{"compound": "a-Al2O3 (7.2 OH/nm²)", "system": "reaction O-[C3H9Si]* + MoOF4 → O-MoOF3* + [C3H9Si]F at a full inhibitor layer of (dimethylamino)trimethylsilane (bound by SiMe3(NMe2) + H* → SiC3H9* + C2H7N; 2.7 per nm²), less one molecule per cell,, 1.11 nm² periodic slab model", "method": "rev-vdW-DF2//r2SCAN+rVV10", "remark": "not checked against measurements; one patch of a glass that a learned potential made; the slab has a lower form", "reaction energy with the products still adsorbed, referenced to the separated reactants [eV]": -1.48, "reaction energy from the separated reactants to the separated products [eV]": -0.84}
{"compound": "pyridine adsorbed on fluorinated bixbyite Y2O3(111), with 3.1 bridging F per nm²", "system": "adsorbed without dissociation, 0.52/nm²", "method": "RPBE-D3//r2SCAN+rVV10", "remark": "not checked against measurements", "ΔE_ads (negative means binding) [eV]": -1.18}
{"compound": "monoclinic HfO2(001) after amination, with bridge-bonded NH2 at 3.8 nm⁻² and bridge-bonded OH at 3.8 nm⁻²", "system": "C atom (bonded to H and 2 C; one of 5 alike) of intact adsorbed aniline, coverage = 0.95/nm2", "method": "r2SCAN ΔSCF on r2SCAN+rVV10 geometries", "remark": "not checked against measurements; the surface is metastable, as it has a lower form", "core-level C 1s binding-energy shift (relative to C bonded to H and 2 C in gaseous aniline, 1.39 and 1.40 Å from its heavy neighbours) [eV]": -0.42, "initial-state part of the C 1s shift (relative to C bonded to H and 2 C in gaseous aniline, 1.39 and 1.40 Å from its heavy neighbours) [eV]": 0.60, "final-state (screening) part of the C 1s shift (relative to C bonded to H and 2 C in gaseous aniline, 1.39 and 1.40 Å from its heavy neighbours) [eV]": -1.02}
{"compound": "polar orthorhombic (Pca21) Hf0.5Zr0.5O2 with Ti on 6.25% of the cation sites", "system": "Hf15Zr15Ti2O64 SQS (one configuration), (111) film, in-plane strain 0% biaxial, single domain, long axis labelled 1, polarization axis labelled 3 with its sense taken from the fluorite parent", "method": "DFT-LDA", "remark": "not checked against measurements", "d33,f along the film normal [pm/V]": -1.27}
{"compound": "SiO2 on Si0.75Ge0.25(110) strained to Si", "system": "O atom (bonded to 2 Si at 1.61 Å with an angle of 142°; 4.1 Å from the defect's centre; 3.6 Å into the amorphous SiO2 from the interface) at a Si dangling bond (backed by three O) (charge 0; spin moment 1 μB; 4.3 Å into the amorphous SiO2 from the interface) in a stack", "method": "HSE06 hybrid DFT", "remark": "one small model of the interface", "net charge on O from ground-state IAO population analysis [e]": -0.91}
{"compound": "2H-aluminum nitride", "system": "carbon-on-nitrogen substitution (C_N), charge-neutral paramagnetic centers with 1 unpaired electron, N_def = 1×10^20 cm^-3", "method": "HSE06 (partly with r2SCAN force constants) + T-matrix and Boltzmann transport", "remark": "the same calculation in r2SCAN missed its lab check; leaves out scattering by the defect's spin or reorientation; from a small supercell, whose images affect the defect strongly", "mean phonon-defect scattering rate τ⁻¹ at a frequency of 2 THz [ns⁻¹]": 2.9, "mean phonon-defect scattering rate τ⁻¹ at a frequency of 3 THz [ns⁻¹]": 18, "mean phonon-defect scattering rate τ⁻¹ at a frequency of 4 THz [ns⁻¹]": 67, "mean phonon-defect scattering rate τ⁻¹ at a frequency of 6 THz [ns⁻¹]": 130, "mean phonon-defect scattering rate τ⁻¹ at a frequency of 8 THz [ns⁻¹]": 73, "mean phonon-defect scattering rate τ⁻¹ at a frequency of 12 THz [ns⁻¹]": 49}
{"compound": "neutral Al atom interacting with a neutral Sn atom in vacuum", "system": "b = 0 trajectory on the lowest electronic state found, as a function of relative translational energy", "method": "scalar-relativistic MP2", "remark": "not checked against measurements", "minimum internuclear distance at a collision energy of 1 eV [Å]": 1.944, "minimum internuclear distance at a collision energy of 3 eV [Å]": 1.815, "minimum internuclear distance at a collision energy of 10 eV [Å]": 1.589, "minimum internuclear distance at a collision energy of 30 eV [Å]": 1.309, "minimum internuclear distance at a collision energy of 100 eV [Å]": 1.017, "minimum internuclear distance at a collision energy of 300 eV [Å]": 0.783}
{"compound": "amorphous La2Si2O7", "system": "reaction La-O + H2O → La-OH + H-O of one molecule with one La-O bond, at one 2.36 Å bond picked for a low product, with the attacked La bonded to 7 O, and the leaving O to 3 La at angles of 109° and 110° to the bond", "method": "PBE0-D3(BJ) on r2SCAN+rVV10 geometries", "remark": "the same calculation in r2SCAN+rVV10 missed its lab check on reaction energies; a learned potential made the glass; other bonds change too; the search is unsure in glasses with a metal; the molecule falls apart with no barrier; the attacked bond doesn't fully break", "reaction energy ΔE referenced to the isolated molecule and the bare glass, negative if favorable [eV]": -1.79}
{"compound": "clean (0001) surface of ruthenium", "system": "bis(cyclopentadienyl)ruthenium adsorbed on a full inhibitor layer of (dimethylamino)trimethylsilane (bound by SiMe3(NMe2) → SiC5H14N* + ½ H2; 1.9 per nm²), less one molecule per cell,, surface cell area 1.57 nm², p = 10 Pa", "method": "transition-state theory on r2SCAN+rVV10", "remark": "not checked against measurements; with estimated vibrations", "base-10 logarithm of the equilibrium fractional coverage of the intact adsorbate at 250 °C, without reactions": -2.3}
{"compound": "gas-phase reaction Zn(acac)2(NMe3) → Zn(acac)2 + NMe3", "system": "acac: acetylacetonato", "method": "a collision-limit estimate on PBE0-D3(BJ)", "remark": "not checked against measurements; at the collision or kT/h limit", "log10(k∞,max/s⁻¹) at 300 °C": 13.1}
{"compound": "unpassivated silicon (100) in the p(2×2) tilted-dimer structure", "system": "N atom (bonded to 2 C and Sn; N-C 1.45 Å, N-Sn 2.04 Å) of intact adsorbed Sn(NMe2)4, coverage = 0.85/nm2", "method": "HSE06 ΔSCF on r2SCAN+rVV10 geometries", "remark": "not checked against measurements; at best metastable, as a reacted form is lower", "N 1s CLS w.r.t. N coordinated to 2 C and 1 Sn in a free Sn(NMe2)4 molecule [eV]": -0.23}
{"compound": "polar orthorhombic (Pca21) ZrO2 with Ca on 3.12% of the cation sites and compensating vacancies on 1.56% of the O sites", "system": "(001) film at +2% biaxial strain, one quasi-random Zr31CaO63 cell, single domain, axis 1 the long one and 3 along the polarization as counted from fluorite", "method": "r2SCAN+rVV10", "remark": "not checked against measurements", "d33,f along the film normal [pm/V]": -6.21}
{"compound": "indium gallium zinc oxide (InGaZnO₄)", "space_group": "P2/m, monoclinic", "system": "Tc substitutional on Ga, cation-ordered structure, lowest-energy configuration for each charge state", "method": "r2SCAN meta-GGA", "remark": "the supercell may bias an open shell's anisotropy; not checked against measurements", "algebraically smallest eigenvalue of Pij, the elastic dipole tensor, in the 0 charge state (positive if the crystal expands) [eV]": 5.5, "intermediate eigenvalue of the elastic dipole tensor in charge state 0 (positive for lattice expansion) [eV]": 6.7, "maximum eigenvalue of the elastic dipole tensor Pij for q = 0 (positive = expansive) [eV]": 11.7}
{"compound": "the reaction SiI2* → SiI* + I* on Si-terminated IrSi(011) (axes b < a < c)", "method": "rev-vdW-DF2", "remark": "this method missed its lab check", "transition-state energy relative to the adsorbed reactant [eV]": 0.25, "Ea,app (from the gas-phase reactant) [eV]": -3.10}
{"compound": "gaseous PtF", "system": "name: platinum monofluoride", "method": "PBE0-D3(BJ)//ωB97X-D3(BJ)", "remark": "not checked against measurements", "E(neutral) − E(anion) with both at the neutral equilibrium geometry [eV]": 2.23, "adiabatic electron affinity [eV]": 2.22}
{"compound": "bixbyite indium sesquioxide", "space_group": "Ia-3", "system": "nickel-on-indium substitution (Ni_In), In position of site symmetry S6, defect charge +1, electron-phonon scattering not included", "method": "r2SCAN + T-matrix and Boltzmann transport", "remark": "this method missed its lab check on dopants that give free carriers; the defect's scattering is probably a little low; the change in the bonds probably reaches beyond the atoms calculated", "phonon thermal conductivity at 300 K and a defect density of 1 × 10¹⁷ cm⁻³ [W/mK]": 13.4, "lattice thermal conductivity κL (300 K, 1e18 defects/cm³) [W/mK]": 13.4, "lattice thermal conductivity (LTC) with 1 × 10^19 defects/cm^3 at T = 300 K [W/mK]": 13.3, "lattice thermal conductivity (LTC) with 1 × 10^20 defects/cm^3 at T = 300 K [W/mK]": 12.5, "phonon thermal conductivity at 300 K and a defect density of 1 × 10²¹ cm⁻³ [W/mK]": 8.91}
{"compound": "gaseous SnMe3(OiPr)", "system": "name: isopropoxotrimethyltin", "method": "binary-encounter-Bethe (BEB) theory on Hartree-Fock orbitals with an ωB97M-V threshold", "remark": "not checked against measurements", "electron-impact total ionization cross section (TICS) at 70 eV [Å²]": 21.9, "electron-impact total ionization cross section (TICS) at 100 eV [Å²]": 21.4, "electron-impact total ionization cross section (TICS) at 200 eV [Å²]": 16.9, "electron-impact total ionization cross section (TICS) at 500 eV [Å²]": 9.87, "electron-impact total ionization cross section (TICS) at 1000 eV [Å²]": 5.97}
{"compound": "carbon atom replacing chlorine in a free-standing BiOCl monolayer", "method": "r2SCAN+rVV10+SOC", "remark": "the same atoms are lower as another defect; such values missed their lab check", "transition level ε(+2/−2) measured from the VBM [eV]": 2.35, "transition level ε(+2/−2) measured down from the CBM [eV]": 0.50, "Fermi-level position of the +2/-2 charge-state transition, with the vacuum level as zero [eV]": -5.39}
{"compound": "vitreous Si4O5N2", "system": "one Ar atom, most favorable site in one cell, center to nearest glass atom 3.21 Å before insertion, shortest contact after insertion 3.22 Å for Ar–O", "method": "PBE0-D3(BJ) on r2SCAN+rVV10 geometries", "remark": "not checked against measurements; a learned potential made the glass", "gas insertion energy E_ins (w.r.t. the free gas, negative for binding) [eV]": -0.24}
{"compound": "clean TiN(100)", "system": "reaction iPrOH → C3H7O* + H* (by C-H scission, on the surface's metal atoms; iPrOH = isopropanol), surface cell area 1.16 nm², p = 10 Pa", "method": "transition-state theory on optB88-vdW//r2SCAN+rVV10", "remark": "r2SCAN+rVV10 missed its lab check on sticking probabilities; with estimated vibrations", "lg(k_rev/s⁻¹), T = 250 °C": 2.5, "log10 of the reactive uptake coefficient at 250 °C": -12.3}
{"compound": "gaseous Fe(CO)4(NMe3)", "method": "PBE0-D3(BJ)", "shortest Fe-C distance, centre to ligand [Å]": 1.756, "longest Fe-C bond length, centre to ligand [Å]": 1.782, "R(Fe-N), central atom-ligand [Å]": 2.119, "IAO atomic charge at the Fe center [e]": 0.55, "Bader partial charge on the Fe centre [e]": 0.77}
{"compound": "a-Ta2O5 (4.7 OH/nm²)", "system": "reaction O-H* + Ru(EtCp)2 → O-Ru(EtCp)* + EtCpH (Ru(EtCp)2 = bis(ethylcyclopentadienyl)ruthenium) at a full inhibitor layer of bis(dimethylamino)dimethylsilane (bound by SiMe2(NMe2)2 + H* → SiC4H12N* + C2H7N; 3.1 per nm²), less one molecule per cell,, surface cell area 1.27 nm², p = 10 Pa", "method": "transition-state theory on r2SCAN+rVV10", "remark": "not checked against measurements; no saddle was found; one patch of a glass that a learned potential made; the products lie above the transition state; the slab has a lower form; with estimated vibrations", "base-10 logarithm of the per-site net rate in s⁻¹ at 150 °C, assuming no competing reactions": -19.3, "base-10 logarithm of the per-site net rate in s⁻¹ at 250 °C, assuming no competing reactions": -14.8, "base-10 logarithm of the per-site net rate in s⁻¹ at 350 °C, assuming no competing reactions": -11.7}
{"compound": "Al solute at the Σ9 (221)[1-10] STGB in bcc Mo", "system": "Mo-site substitution, solute areal density 1.12 nm⁻²", "method": "PBEsol + Landauer transport", "remark": "the same calculation in r2SCAN missed its lab check on pure metals' clean boundaries; may not be converged", "segregation-induced change in GB specific resistance [fΩ m²]": -0.020, "RA [fΩ m²]": 0.826, "mean reflection coefficient for electrons [%]": 50.6, "G/A (Landauer) [×10¹⁵ S/m²]": 0.6121}
{"compound": "tetragonal rutile stannic oxide", "system": "scandium-on-tin substitution (Sc_Sn)", "method": "r2SCAN with HSE06 band edges", "remark": "a further charge may be stable; this method missed its lab check", "highest stable charge state [e]": 0.00, "lower limit of the stable charge states [e]": -1}
{"compound": "hexagonal titanium disilicide (TiSi2)", "space_group": "P6222", "system": "shear displacement of 1/3[11-20] across the (0001) slip plane, cut between adjacent atomic planes with a spacing of 2.19 Å", "method": "RPBE on r2SCAN geometries", "remark": "not checked against measurements", "unstable stacking-fault energy, relaxed only along the normal [mJ/m²]": 1356}
{"compound": "gas-phase dissociative electron attachment e⁻ + SiMe3(OPh) → SiMe2(OPh)⁻ + CH3", "method": "ωB97M-V//ωB97X-D3(BJ)", "remark": "not checked against measurements", "minimum energy thermochemically required for the reaction at 0 K [eV]": 2.65}
{"compound": "SiHCH3* → CH3* + SiH* reaction on silicon-terminated MnP-type RhSi(011) (axes b < a < c)", "method": "rev-vdW-DF2", "length of the breaking C-Si bond in the transition state [Å]": 2.21, "ν‡ (magnitude of the imaginary frequency, fixed slab) [cm-1]": 212, "Bader charge on the adsorbate in the transition state (net) [e]": 0.27, "ZPE difference between transition state and initial state [eV]": -0.04}
{"compound": "hexagonal YZnGa", "space_group": "P63/mmc", "system": "r²SCAN geometry", "method": "LAK + Boltzmann transport with a constant mean free path", "remark": "the same calculation in r2SCAN missed its lab check", "295 K Hall concentration (unsigned, from the mean Hall coefficient) [×10²² cm⁻³]": 24.3, "Hall mobility per nanometre of carrier mean free path (T = 295 K) [cm²/(V s)]": 0.126}
{"compound": "gaseous Ge(SH)⁻", "system": "triplet, anion of: (sulfanyl)germanium", "method": "PBE0-D3(BJ)//ωB97X-D3(BJ)", "remark": "the singlet is spin-contaminated, so the true gap is probably about twice this", "S–T gap E_singlet − E_triplet (without ZPVE) [eV]": 0.20}
{"compound": "bare Cu(111)", "system": "reaction Hf(NEtMe)4 → Hf(NEtMe)3* + NEtMe* (Hf(NEtMe)4 = tetrakis(ethylmethylamido)hafnium) at a full inhibitor layer of 3-hexyne (bound by hexyne → C6H9* + ½ H2; 2.7 per nm²), 1.48 nm² cell, gas at 10 Pa", "method": "transition-state theory on optB88-vdW//r2SCAN+rVV10", "remark": "not checked against measurements; an unconfirmed saddle; with estimated vibrations", "log10 k_fwd (k_fwd in s⁻¹, adsorbed reactant) at 250 °C": -14.0}
{"compound": "I⁺ fragment ion production via e⁻ + SiCl2BrI → SiCl2Br + I⁺ + 2e⁻ in the gas phase", "method": "ωB97M-V//ωB97X-D3(BJ)", "remark": "not checked against measurements", "minimum energy thermochemically required for the reaction at 0 K [eV]": 13.35}
{"compound": "Ti substituting for Zr in free-standing monolayer 1T-ZrS2", "method": "rev-vdW-DF2", "favoured charge state q for EF in the middle of the gap [e]": 0.00}